Computed values

When MnP-type TeZr in Pnma, no. 62 is calculated with r²SCAN, the elastic constant (C11) is 134 GPa, the elastic constant (C12) is 74.4 GPa, the elastic constant (C13) is 79.1 GPa, the elastic constant (C22) is 128 GPa, the elastic constant (C23) is 52.9 GPa and the elastic constant (C33) is 151 GPa.
When the 155Gd Mössbauer spectrum of GdScS3 in Pnma is calculated with r²SCAN, the isomer shift against a source in SmPd3 (Gd) is 0.57 mm/s, the quadrupole coupling (Gd) is -6.06 mm/s, the field gradient Vzz (Gd) is -13.8 ×10²¹ V/m² and the field gradient's asymmetry (Gd) is 0.57.
We ran r²SCAN on monoclinic CuO6Se2Zn in P21/c, no. 14 and found that its hole mass (at 5° from the normal to the bc plane) is 1.8 m_e, its hole mass (at 5° from c) is 6.6 m_e and its hole mass (along b) is 7.0 m_e.
When orthorhombic HfSi2Ti in Pmn21, no. 31 is calculated with r²SCAN, the elastic constant (C44) is 103 GPa, the elastic constant (C55) is 94.9 GPa and the elastic constant (C66) is 153 GPa.
We ran r²SCAN on Ti4AlC2 in Cmcm and found that its field gradient Vzz (Al) is 1.30 ×10²¹ V/m², its field gradient's asymmetry (Al) is 0.28, its quadrupole coupling size (Al) is 4.61 MHz, its highest NQR line (Al) is 1.36 MHz, its field gradient Vzz (C) is 0.40 ×10²¹ V/m² and its field gradient's asymmetry (C) is 0.34.
When BaRhIn5 in P4/mmm is calculated with r²SCAN, the elastic constant (C11) is 105 GPa, the elastic constant (C12) is 31.1 GPa, the elastic constant (C13) is 30.6 GPa, the elastic constant (C33) is 92.0 GPa, the elastic constant (C44) is 32.8 GPa and the elastic constant (C66) is 34.5 GPa.
When triclinic CaS3Ti in P1, no. 1 is calculated with r²SCAN, the elastic constant (C24) is 3.4 GPa, the elastic constant (C25) is 3.6 GPa, the elastic constant (C26) is 6.6 GPa, the elastic constant (C34) is 0.1 GPa, the elastic constant (C35) is 5.9 GPa and the elastic constant (C36) is 3.6 GPa.
We ran r²SCAN on orthorhombic Ni2Sc3Si3 in Cmcm, no. 63 and found that its interband ε2 (3 eV) is 13 and its interband ε2 (5 eV) is 8.9.
We ran r2SCAN+rVV10 on triclinic C17H18FeO in P1, no. 1 and found that its mean Bader basin volume (Fe) is 10.3 Å³, its mean Bader basin volume (H) is 6.5 Å³, its mean Bader basin volume (C) is 9.9 Å³ and its mean Bader basin volume (O) is 18.2 Å³.
We ran r²SCAN on tetragonal Fe2GaV in P4/mmm, no. 123 and found that its plasma frequency is 1.87 eV, its rms Fermi velocity is 1.96 ×10⁵ m/s, its resistivity times mean free path is 37.3 ×10⁻¹⁶ Ω m², its lowest plasma frequency is 1.21 eV, its highest plasma frequency is 2.13 eV and its resistivity times mean free path along best axis is 30.4 ×10⁻¹⁶ Ω m².
We ran r²SCAN on YAgSn3 in Pbcm and found that its energy of formation is -0.32 eV/atom.
We ran r²SCAN on cubic Co4VZr in F-43m, no. 216 and found that its colour CIELAB (L*) is 81, its colour CIELAB (a*) is 2, its colour CIELAB (b*) is -1 and its colour CIELAB (C*) is 3.